Calculated properties

[r²SCAN] amorphous indium-gallium oxide (1:5 In:Ga), In atom (bonded to 6 O; 3.07 Å from the defect) at interstitial H (charge +1; as a hydroxyl; nearest metals Ga at 2.4 Å, In at 2.6 Å, Ga at 2.7 Å, Ga at 2.9 Å and Ga at 3.0 Å) (remark: not checked against measurements; a learned potential made the glass; without the cell's charged background, about 0.2 eV higher per unit of positive charge; with the core hole its sign may differ): In 1s binding energy shift in the initial-state approximation, relative to the In mean in the pristine film = -0.17 eV, initial-state In 1s core-level shift (CLS) from the same atom's binding energy in the pristine structure = 0.14 eV
[rev-vdW-DF2] O adatom on the Rh(111) surface with an initial P areal density of 6.0 nm⁻², lateral cell area: 1.01 nm² (remark: this method missed its lab check on clean surfaces): formation energy with H2O(g) and H2(g) as reference states = -0.01 eV, coverage-induced change in adsorption energy from the clean surface (positive if weaker) = -0.22 eV
[HSE] wurtzite GaN (P63mc), Al on Ga's site next to F on N's site, charge +1, spin 1/2, about Cs symmetry, nucleus: Al with 1 F at 1.81 Å and 3 N at 1.85 to 1.86 Å, part of the defect, 3.56 Å from the atom with the most spin (remark: this charge is never the stable one): quadrupole coupling constant CQ(²⁷Al) = 18.1 MHz, electric field gradient asymmetry parameter = 0.10, spin density integrated over the atom's Voronoi cell = 0.005 electrons, p contribution to the site's PAW-sphere spin magnetisation = 0.002 electrons
[ωB97M-V/SMD//B3LYP-D4] Si-O bond scission in Si(OSiH3)(CH3)2-OSiH3 (low-k OSG cluster model) by aqueous HF in the presence of HCl, 3 additional explicit water molecules, 1 M preassociated etchant, associative pathway (remark: this method missed its lab check): ΔG‡ at 25 °C (maximum rise in G from the reactants or any prior minimum) = 76.5 kJ mol⁻¹, log10(k_Eyring/s⁻¹) per bond at 25 °C with 1 mol/L pre-associated etchant = -0.6
[HSE06 on r²SCAN geometries] amorphous multicomponent oxide with In, Ga and Zn cations in a mole ratio of 5:1:3, O atom (bonded to 2 In and 2 Zn; 2.97 Å from the defect) at an O vacancy (charge +2; the missing O was bonded to 1 In, 1 Ga and 1 Zn; nearest metals Ga at 1.8 Å, Zn at 2.1 Å, In at 2.4 Å, Zn at 3.3 Å and In at 3.4 Å) (remark: such values missed their lab check; a learned potential made the glass): nuclear quadrupole coupling constant C_Q of ¹⁷O = 3.86 MHz
[ωB97M-V/SMD//B3LYP-D4] the first transition state in the aqueous cleavage of the Si-N bond of SiF3-N(CH3)2 (a cluster model of SiCN) by water, 3 further explicit waters, in pure water, associative path; at this point: Si-O forms: WBI(Si–N_leaving) = 0.81, IAO partial charge of the central Si = 2.02 e, IAO charge on the leaving N = -0.72 e, Wiberg bond order (WBO) of the forming silicon–oxygen bond = 0.12
[HSE06 on r²SCAN geometries] AlAs (F-43m) with Sn on 6.25% of the Al sites (1.4×10²¹ cm⁻³), periodic array of neutral dopants, at the undoped r2SCAN lattice, no spin-orbit coupling (remark: not checked against measurements): penetration of the Fermi level into the conduction band of the impurity-free host with as many electrons in a uniform positive background = 0.514 eV
[DD-PBE0 on HSE06 geometries] HfO4Zr (Pc), H–Al complex (H_i–Al_Hf), polar orthorhombic phase, Hf and Zr in alternate (001) planes, charge -1, spin 1/2, about C1 symmetry, nucleus: O with 2 Hf at 2.03 to 2.16 Å and 1 Zr at 2.12 Å, 3.52 Å from the atom with the most spin (remark: this charge is never the stable one): isotropic ¹⁷O hyperfine constant A_iso = -20.1 MHz, ¹⁷O anisotropic hfi parameter (A∥ − a)/2 = -3.13 MHz, ¹⁷O quadrupolar coupling constant CQ = 1.70 MHz, spin density integrated over the atom's Voronoi cell = 0.047 electrons
[DD-r²SCAN] monoclinic ZrO2 (P21/c), Ir on Zr's site, net spin 1 μB at charge -2 and 0 μB at charge -3 (remark: one charge is never the lowest (negative U)): generalised configuration coordinate offset ΔQ between the -2 and -3 charge states = 2.63 amu^½ Å, largest single-atom relaxation between charge states -2 and -3 = 0.14 Å
[DD-RSH-CAM] CdMg3Te4 (P-43m), Bi at the Mg position (Bi_Mg), ordered alloy (remark: spin-orbit coupling matters here, and is left out; a charge may not be stable): (+2/+1) level relative to the valence band maximum = 0.25 eV, (+2/+1) level's depth below the conduction band minimum = 3.11 eV
[binary-encounter-Bethe (BEB) theory on G0W0 levels//ωB97X-D3(BJ)] gaseous YCl2(SMe), name: dichloro(methanethiolato)yttrium (remark: not checked against measurements): total electron impact ionisation cross-section at 10 eV = 0.109 Å², total electron impact ionisation cross-section at 12 eV = 0.932 Å², total electron impact ionisation cross-section at 15 eV = 3.87 Å², total electron impact ionisation cross-section at 20 eV = 8.42 Å², total electron impact ionisation cross-section at 30 eV = 14.1 Å², total electron impact ionisation cross-section at 50 eV = 18.1 Å²
[HSE06 ΔSCF on r²SCAN+rVV10 geometries] aminated monoclinic HfO2(001) slab with 3.8 NH2 and 3.8 OH per nm², both in bridge sites, surface Hf atom (bonded to 5 O and N, and to O of the adsorbate; 1.3 Å below the adsorbate-free surface's top heavy atom) beside intact adsorbed RuO4, 0.95 nm⁻² coverage (remark: its lab check passed, but had no case like this; the surface is metastable, as it has a lower form; its calibration, in a metal, may not carry over; less sure for a transition metal in a compound): EB(Hf 4f7/2) (adsorbate-free surface E_vac = 0, calibrated to one experimental line) = 20.62 eV
[r²SCAN+rVV10//rev-vdW-DF2] AlH3(N(CH3)3) adsorbed on Al-terminated θ-CuAl2(001) precovered with 6.2 I per nm², lateral cell area: 1.46 nm² (remark: the same calculation in rev-vdW-DF2 missed its lab check on clean surfaces; the layer rearranges into a higher form than its reference, and a lower one may exist): energy of adsorption (negative = exothermic) = -1.27 eV, coverage-induced change in adsorption energy from the clean surface (positive if weaker) = 0.73 eV
[LAK on r²SCAN geometries] F-43m AlSb host with germanium incorporated at 1.56% of the aluminum lattice positions (2.7×10²⁰ cm⁻³), periodic dopant array, charge state q = 0, cell fixed to the undoped r2SCAN+rVV10 lattice, no SOC (remark: not checked against measurements): doping-induced shift of the lowest sublevel of the split Ec (minority spin, ↓) = -0.255 eV, minority-spin CB edge spectral weight in the lowest split component = 11 %, energy shift on doping of the second-lowest component of the split conduction band minimum in the minority-spin channel = 0.020 eV, minority-spin spectral weight of the second-lowest level of the split conduction band edge = 87 %
[r²SCAN with half a core hole] amorphous In-Zn oxide (In:Zn = 5:1), O atom (of a hydroxyl; neighbours In at 2.16 Å (which has 6 O), In at 2.25 Å (5 O); H at 0.981 Å; 0.98 Å from the defect) at interstitial H (charge +1; as a hydroxyl; nearest metals In at 2.6 Å, In at 2.6 Å, In at 2.6 Å, In at 2.8 Å and In at 3.4 Å), 1 eV broadening, energy scale calibrated to ZnO's measured peak (remark: such values missed their lab check; a learned potential made the glass): onset energy of the oxygen K-edge NEXAFS spectrum at the 0.25 Mb level = 532.83 eV, normalized first moment of the O K-edge XAS spectrum over 528–548 eV = 539.78 eV, O K-edge XAS peak position (1st of 3 peaks) = 534.6 eV, O K-edge NEXAFS peak energy (2nd peak out of 3) = 540.3 eV, hν at O K-edge XAS peak 3 of 3 = 545.0 eV
[ωB97M-V//r²SCAN+rVV10] 6-fold site of α-AlF3(01-12), reaction Al(CH3COO)3* → Al vacancy + Al(CH3COO)3(g) at a top Al atom (originally bonded to 6 F), A = 1.92 nm² per surface cell (remark: not checked against measurements; a state may be metastable): energy required for desorption of the etch product = 6.74 eV
[HSE06 ΔSCF on r²SCAN geometries] HfSiO4 (I41/amd), La on Hf's site next to interstitial H, charge 0, atom: O with 1 H at 1.00 Å, 1 Si at 1.70 Å, 1 Hf at 2.35 Å and 1 La at 2.58 Å, 1.0 Å from the defect (remark: such values missed their lab check): binding-energy shift of the O 1s photoemission peak from its position in the defect-free material = 2.35 eV
[r²SCAN+rVV10] GeSe with an amorphous structure, one N2 molecule, at one cell's bottleneck, in a ring of 9 Ge and 6 Se atoms, centred 2.09 Å from the nearest atom of the undisturbed glass, closest contact N to Ge 2.50 Å (remark: not checked against measurements; a learned potential made the glass; a lower path may be missing; the top is approximate, as no saddle converged): Ea for permeation (highest transition state on the easiest route through the glass vs. the free gas) = 1.79 eV, percolation barrier for diffusion through the glass, measured from the deepest site = 1.50 eV, ΔZPE (permeation barrier) = 0.04 eV
[TASK] an O vacancy near the interface of amorphous Al2O3 on SnO(001), 3.8 Å into the amorphous Al2O3 from interface 2, at a site bonded to 3 Al (remark: one site in one model; a nearby site is lower; a lower state of another sort isn't counted; not converged with the cell's size; a lower structure may be missing; the same calculation in HSE06 missed its lab check): effective U for charge state +1 = 0.87 eV
[HSE06 on r²SCAN geometries] amorphous multicomponent oxide with In, Ga and Zn cations in a mole ratio of 3:2:1, Ga atom (bonded to 5 O at 1.84 to 2.13 Å), quenched sample no. 3, free of defects (remark: such values missed their lab check; a learned potential made the glass): ⁷¹Ga NMR quadrupolar coupling parameter C_Q = -26.5 MHz
[RPBE] Cu (Fm-3m), ordered alloy with Mn substituting for 1 of 16 Cu atoms, charge-neutral Cu15Mn supercell (Im-3m) under uniaxial tensile stress along [110] (remark: not checked against measurements; earlier instabilities weren't tested): ideal tensile strength (ITS, first local maximum in true stress) = 4.19 GPa, nominal tensile strain at the stress maximum = 7.5 %, relative change in theoretical tensile strength σth vs. the pure host = -5.3 %
[optB88-vdW//rev-vdW-DF2] reaction Al(EtCp)Cl2* → Al(EtCp)Cl* + Cl* on Al-terminated NiAl(100) (remark: the same calculation in rev-vdW-DF2 missed its lab check): transition-state energy relative to the gas-phase reactant = -3.13 eV
[HSE] alpha-quartz O2Si (P3_221), Na–N complex (Na_i–N_O), charge -1, spin 1/2, about C1 symmetry, nucleus: Si with 4 O at 1.66 to 1.76 Å, with the most spin (remark: this charge is never the stable one): spin density integrated over the atom's Voronoi cell = 0.457 electrons, spin-up minus spin-down s occupation in the atom's PAW sphere = 0.087 electrons, p contribution to the site's PAW-sphere spin magnetisation = 0.101 electrons, d contribution to the site's PAW-sphere spin magnetisation = 0.026 electrons
[r²SCAN on r²SCAN+rVV10 geometries] Ir(111) with a quarter monolayer of O adsorbed at fcc hollows in a (2×2) pattern, intact adsorbed tBuNH2, 0.98 nm⁻² coverage: work function (WF) of the surface with the adsorbed species = 4.50 eV
[RPBE ΔSCF on r²SCAN+rVV10 geometries] bare (110)-oriented molybdenum surface, surface Mo atom (bonded to 10 Mo, and to O and Ti of the adsorbate; 0.1 Å above the adsorbate-free surface's top heavy atom; one of 2 alike) beside intact adsorbed Ti(OMe)4, 0.89 nm⁻² coverage (remark: its lab check passed, but had no case like this): EB(Mo 3d5/2) (EF = 0, calibrated to one experimental line) = 227.79 eV, EB(Mo 3d5/2) − EB(substrate Mo 3d5/2) = -0.11 eV
[r²SCAN+rVV10] bare β-Si3N4(0001), reaction SiH3* → SiH2* + H* (further dissociation; following SiH3(NiPr2) → SiH3* + NiPr2*; the grafted Si is bonded to one N of the surface), lateral cell size 1.50 nm²: highest occupied orbital energy E_HOMO of the unreacted slab (vacuum level at zero) = -5.35 eV, vacuum-referenced LUMO level of the slab prior to the reaction = -2.74 eV, μz(TS) − μz(initial surface) per cell with z pointing out of the surface = -0.16 e Å
[r²SCAN] F-43m GaAs host with thallium incorporated at 1.56% of the gallium lattice positions (3.4×10²⁰ cm⁻³), periodic impurity array (q = 0), undoped r2SCAN latt. params., site sym. -43m (remark: not checked against measurements): average distance from Tl to its nearest neighbors = 2.628 Å, distance of Tl from the ideal lattice position = 0.00 Å, avg. NN bond length of the replaced host atom (undoped) = 2.454 Å
[r²SCAN] W (Im-3m), ordered alloy with Li on 1 of 16 W sites, neutral W15Li cell of symmetry Pm-3m, in tension along [100], other stresses relaxed: d(W–W) (most elongated W–W bond, tensile strain ε = 0%) = 3.156 Å, d(W–W) (most elongated W–W bond, tensile strain ε = 1%) = 3.191 Å, d(W–W) (most elongated W–W bond, tensile strain ε = 2.5%) = 3.244 Å, d(W–W) (most elongated W–W bond, tensile strain ε = 5%) = 3.334 Å, d(W–W) (most elongated W–W bond, tensile strain ε = 7.5%) = 3.424 Å, d(W–W) (most elongated W–W bond, tensile strain ε = 10%) = 3.511 Å
[DD-PBE0 on HSE06 geometries] rutile O2Ti, Ru at the Ti position (Ru_Ti), charge +3, spin 1/2, about Cs symmetry, nucleus: Ru with 6 O at 1.74 to 2.13 Å, part of the defect and with the most spin (remark: not checked against measurements): ¹⁰¹Ru NQCC (eQV_zz/h) = 267 MHz
[LDA] sphalerite-type ZnO with Na and Ga occupying 16.7% and 16.7% of the cation sublattice, respectively, zero pressure, one Zn32Na8Ga8O48 SQS (remark: the same calculation in HSE06 missed its lab check): theoretical energy gap (counting any defect levels) = 0.68 eV
[transition-state theory with Eckart tunneling on ωB97M-V//ωB97X-D3(BJ)] gas-phase reaction HF + SiCl(OSiH3)3 → HCl + SiF(OSiH3)3, second reactant: a molecular model of a chloride; surface modeled: silica (remark: not checked against measurements): log10(k∞/k_coll) at 100 °C = -20.1, log10(k∞/k_coll) at 200 °C = -16.9, log10(k∞/k_coll) at 300 °C = -14.7, log10(k∞/k_coll) at 400 °C = -13.1
[rev-vdW-DF2 + harmonic transition-state theory] B out-diffusion at the Ni-terminated δ-Ni2Si(100) surface, b < a < c setting, B coverage 1.9 nm⁻², lowest-energy site ≤ 2.15 Å deep → lowest-energy surface site (remark: not checked against measurements): rate constant at 200 °C expressed as log₁₀(k/s⁻¹) = -0.6, rate constant at 300 °C expressed as log₁₀(k/s⁻¹) = 1.8, rate constant at 400 °C expressed as log₁₀(k/s⁻¹) = 3.4